isolated W adatom on Cu(111) covered with 0.25 ML of S | r2SCAN+rVV10 (remark: the added element's arrangement is assumed) | saddle-point height over the outermost atom of the clean surface, lowest-energy hopping path: 0.17 angstrom